Calculated properties

Task: estimate the PBE result for hexagonal Cu2SSe (space group #187) (at 3 GPa).
Answer: cell parameter a 3.892 Å, lattice constant c 16.80 Å, mass density 5.385 g/cc, mean nearest-neighbour distance 2.286 Å, shortest bond length from Cu to its first coordination sphere 2.247 Å and first-shell Cu bond distance (max.) 2.449 Å

Q: What does r2SCAN give for orthorhombic Cd2AgAu (space group #25)?
A: The DOS(E_F) is 0.241 states/eV per atom and the avg. Fermi velocity v_F is 14.07 10⁵ m/s.

Q: What does rev-vdW-DF2 give for Mo2SSe2Te (space group P3m1)?
A: The atomic volume is 20.9 Å³ per atom.

Task: estimate the r2SCAN result for monoclinic WTaTiN3 (space group #6) (at 4.5 GPa).
Answer: cell parameter a 5.721 Å, b lattice parameter 2.879 Å, lattice constant c 7.516 Å, mass density 12.47 g/cc, mean nearest-neighbour distance 2.153 Å and shortest bond length from Ti to its first coordination sphere 2.145 Å

Task: estimate the PBEsol result for cubic Ni7Hf4Ge6 (space group #229) ((001) in-plane biaxial strain of +4.5%).
Answer: density of states within about 0.4 eV of the Fermi energy 0.695 states/eV per atom, total energy per atom referenced to zero strain 39.07 meV per atom and mean in-plane stress (negative in compression) 9.550 GPa

Task: estimate the PBEsol result for rhombohedral ZnMgO2 (space group #166).
Answer: Voigt–Reuss–Hill shear modulus 84.43 GPa, Young's modulus (Voigt–Reuss–Hill average) 217.5 GPa and total-energy difference E − E_Cm 0.84 meV per atom

Task: estimate the r2SCAN+rVV10 result for orthorhombic Nb2O5 (space group #59).
Answer: electron effective mass 0.66 m₀
Experimentally, Nb2O5 (phase not stated) has an electron mass of 3 m_e (density-of-states).

Q: What does rev-vdW-DF2 give for a sheet of Zr2TaNbS4Se4 (+0.75% biaxial strain in its plane) (remark: doubtful)?
A: The density of states within about 0.2 eV of the Fermi energy is 0.515 states/eV per atom.